DFT results

crystal, space group, system, method, surface energy per unit area [J/m2]
Ga2SnO4, Ama2, (100) facet, r2SCAN, 0.8
AlSiCN, Pmn21, (100) facet, r2SCAN, 2.6